First-principles data

| Crystal | Case | Theory | Remark | Result |
|---|---|---|---|---|
| Cu2O(100) with 5.6 bridging OH per nm² (a model of copper's native oxide) | reaction O-H* + Mo(NtBu)2(NMe2)2 → O-Mo(NtBu)2(NMe2)* + HNMe2 (Mo(NtBu)2(NMe2)2 = bis(tert-butylimido)bis(dimethylamido)molybdenum), 1.43 nm² cell | HSE06-D3(BJ)//r2SCAN+rVV10 | r2SCAN+rVV10 missed its lab check on barriers | surface reaction barrier starting from the adsorbed state 0.40 eV; transition-state energy relative to the separated reactants -1.06 eV |
| amorphous Ta2O5 surface bearing 4.7 OH groups per nm² | reaction O-H* + HfCpCl3 → O-Hf(C5H5)Cl2* + HCl (HfCpCl3 = trichloro(cyclopentadienyl)hafnium), surface cell area 1.27 nm² | optB88-vdW//r2SCAN+rVV10 | r2SCAN+rVV10 missed its lab check on barriers; includes a surface proton's move; one patch of a glass that a learned potential made; other bonds change too; the slab has a lower form | surface reaction barrier starting from the adsorbed state 0.88 eV |